I4Rb2Zn (P21/m, #11), hole transport / HSE06 with spin–orbit coupling / Seebeck coefficient at 900 K (doping 1e+18 per cm³) 693 μV/K / Seebeck coefficient at 900 K (doping 1e+19 per cm³) 495 μV/K / Seebeck coefficient at 900 K (doping 1e+20 per cm³) 300 μV/K / Seebeck coefficient at 900 K (doping 1e+21 per cm³) 121 μV/K
CaS2Sn (P21/m, #11), free carriers (electrons) / r2SCAN with spin–orbit coupling (remark: The undoped crystal's own electrons and holes change the coefficient by 10 μV/K or more up to 10¹⁸ per cm³ at 900 K, and the second set's often at heavier doping and lower temperature too. Those values hang on the gap, and on giving electrons and holes the same relaxation time. r2SCAN usually makes a gap too narrow. HSE06 gives these bands a gap of 0.81 eV) / Seebeck coefficient at 900 K (doping 1e+18 per cm³) -233 μV/K / Seebeck coefficient at 900 K (doping 1e+19 per cm³) -291 μV/K / Seebeck coefficient at 900 K (doping 1e+20 per cm³) -139 μV/K
Ba2LaO6Sb (C2/m, #12), free carriers (electrons) / HSE06 with spin–orbit coupling / Seebeck coefficient at 900 K (doping 1e+18 per cm³) -644 μV/K / Seebeck coefficient at 900 K (doping 1e+19 per cm³) -447 μV/K / Seebeck coefficient at 900 K (doping 1e+20 per cm³) -259 μV/K / Seebeck coefficient at 900 K (doping 1e+21 per cm³) -109 μV/K
Mg3ZnO4 (R-3m), holes / r2SCAN with spin–orbit coupling / Seebeck coefficient at 900 K (doping 1e+18 per cm³) 841 μV/K / Seebeck coefficient at 900 K (doping 1e+19 per cm³) 642 μV/K / Seebeck coefficient at 900 K (doping 1e+20 per cm³) 445 μV/K / Seebeck coefficient at 900 K (doping 1e+21 per cm³) 253 μV/K
B6ClK3O10 (R3m, #160), free carriers (electrons) / HSE06 with spin–orbit coupling / Seebeck coefficient at 900 K (doping 1e+18 per cm³) -557 μV/K / Seebeck coefficient at 900 K (doping 1e+19 per cm³) -360 μV/K / Seebeck coefficient at 900 K (doping 1e+20 per cm³) -175 μV/K
NaBr·2H2O (P21/c, #14), free carriers (electrons) / r2SCAN with spin–orbit coupling / Seebeck coefficient at 900 K (doping 1e+18 per cm³) -530 μV/K / Seebeck coefficient at 900 K (doping 1e+19 per cm³) -333 μV/K / Seebeck coefficient at 900 K (doping 1e+20 per cm³) -154 μV/K
Cs3PdH5 (P4/mbm), electrons / HSE06 with spin–orbit coupling / Seebeck coefficient at 900 K (doping 1e+18 per cm³) -703 μV/K / Seebeck coefficient at 900 K (doping 1e+19 per cm³) -505 μV/K / Seebeck coefficient at 900 K (doping 1e+20 per cm³) -309 μV/K / Seebeck coefficient at 900 K (doping 1e+21 per cm³) -133 μV/K
N3WY (C2/c, #15), free carriers (electrons) / r2SCAN with spin–orbit coupling / Seebeck coefficient at 900 K (doping 1e+18 per cm³) -794 μV/K / Seebeck coefficient at 900 K (doping 1e+19 per cm³) -595 μV/K / Seebeck coefficient at 900 K (doping 1e+20 per cm³) -397 μV/K / Seebeck coefficient at 900 K (doping 1e+21 per cm³) -202 μV/K
Pt4Sb4Ti3 (I-42m, #121), hole transport / HSE06 with spin–orbit coupling / Seebeck coefficient at 900 K (doping 1e+18 per cm³) 763 μV/K / Seebeck coefficient at 900 K (doping 1e+19 per cm³) 577 μV/K / Seebeck coefficient at 900 K (doping 1e+20 per cm³) 380 μV/K / Seebeck coefficient at 900 K (doping 1e+21 per cm³) 189 μV/K
Mg2N3Ta (C2/m, #12), free carriers (electrons) / r2SCAN with spin–orbit coupling / Seebeck coefficient at 900 K (doping 1e+18 per cm³) -594 μV/K / Seebeck coefficient at 900 K (doping 1e+19 per cm³) -398 μV/K / Seebeck coefficient at 900 K (doping 1e+20 per cm³) -224 μV/K / Seebeck coefficient at 900 K (doping 1e+21 per cm³) -106 μV/K
Ca2O7Ta2 (C2/m, #12), hole transport / r2SCAN with spin–orbit coupling / Seebeck coefficient at 900 K (doping 1e+18 per cm³) 857 μV/K / Seebeck coefficient at 900 K (doping 1e+19 per cm³) 658 μV/K / Seebeck coefficient at 900 K (doping 1e+20 per cm³) 461 μV/K / Seebeck coefficient at 900 K (doping 1e+21 per cm³) 268 μV/K
chalcopyrite GeSb2Zn, hole transport / HSE06 with spin–orbit coupling / Seebeck coefficient at 900 K (doping 1e+18 per cm³) -20 μV/K / Seebeck coefficient at 900 K (doping 1e+19 per cm³) 295 μV/K / Seebeck coefficient at 900 K (doping 1e+20 per cm³) 171 μV/K